Calculations on MgCuAs [P4/nmm] with r2SCAN yield a ΔHf of -0.43 eV per atom.